Calculated properties

At the r2SCAN+rVV10 level, a gain peak (mostly the C-H stretch of CH2 bonded to C and two Ru) in the infrared difference spectrum (after less before, reacting groups only, field normal to the surface, 20 cm-1 line width) of the step ZnEt2 → ZnEt* + Et* on Ru(0001)-(2×2)-O (hcp hollow, 1/4 ML) (simulation cell of 1.0 nm²) (remark: not checked against measurements; the product may have lower forms) shows an infrared intensity gained (per cell, as that of one line of the same height) of 2.5 km/mol. According to r2SCAN+rVV10, one F atom on free-standing graphene with a trivacancy (remark: only between two bound sites, not for getting free; leaving the opening costs more) has a zero-point correction to the barrier to pass through the sheet from where it lands of 0.00 eV. At the r2SCAN+rVV10 level, ZrCl4 on the fully Si–OH terminated Si(111) surface (undissociated, 0.87 molecules/nm²) (remark: an idealized termination; at best metastable, as a reacted form is lower in r2SCAN+rVV10; some Bader basins are ill defined) shows a net Bader charge on the adsorbate of -0.04 e. At the LDA level, α-In2Se3-prototype In2S3 bilayer (top layer fourfold side down, bottom layer fourfold side up) sliding from AcBbA BcCaB to AcBbA CaAbC (biaxial strain of -2%, stacking sequence read from the bottom up, capital letters denote anions) (remark: not checked against measurements; a layer's own planes slip at some shifts, so it may keep its form only by symmetry; the LDA lacks long-range dispersion) shows an interlayer binding energy of 9.05 meV/Å².